Simulation summary

Crystal & Case & Theory & Remark & Shortest Ir–Ir bond length [Å] & d_max(Ir–Ir) [Å] & Ir–C bond length to the adsorbate [Å] \\
\hline
bare Ir(111) & surface Ir atom (bonded to 9 Ir, and to C of the adsorbate; 0.1 Å above the adsorbate-free surface's top heavy atom; one of 2 alike) beside reacted InMe3 (split into CH3In (on Ir) and 2 × CH3 (on Ir)), coverage 0.98 per nm² & r2SCAN+rVV10 & other products may be lower & 2.71 & 2.78 & 2.12 \\